Simulation summary

1. S6SnSrTi2 (P4/mmm): PBE density of states within about 0.2 eV of the Fermi level 0.276 states/eV per atom
2. CdNiPd2 (Pmm2): LDA density of states within about 0.2 eV of the Fermi level 0.963 states/eV per atom, mean Fermi velocity 2.721 10⁵ m/s, spin polarisation near the Fermi level -30.90 %, largest spin moment on one atom 0.265 μB
3. B2 CoGa (Pm-3m), +0.8% uniaxial strain along [111]: r²SCAN density of states within about 0.2 eV of the Fermi level 0.520 states/eV per atom, mean Fermi velocity 2.606 10⁵ m/s, energy relative to the unstrained cell 0.059 meV/atom, uniaxial stress, positive in tension 2.334 GPa
4. antiperovskite Cr3GaN, (001) in-plane biaxial strain of -1%: LDA density of states within about 0.2 eV of the Fermi level 0.960 states/eV per atom
5. LaN2Sc (P4/mmm): LDA (remark: doubtful) density of states within about 0.2 eV of the Fermi level 0.170 states/eV per atom
6. CaIn2Si2 (P4mm), +2% biaxial strain in the (001) plane: PBE+D3 (remark: doubtful) density of states within about 0.2 eV of the Fermi level 0.201 states/eV per atom
7. Hg2SeSnTe2 (P-3m1): r²SCAN density of states within about 0.2 eV of the Fermi level 0.270 states/eV per atom
8. WC-type CTa: PBEsol density of states within about 0.2 eV of the Fermi level 0.810 states/eV per atom, mean Fermi velocity 3.760 10⁵ m/s